r2SCAN meta-GGA run on Sc8GaC4 (space group I4/m) finished: total magnetic moment per atom = 0.14 μB per atom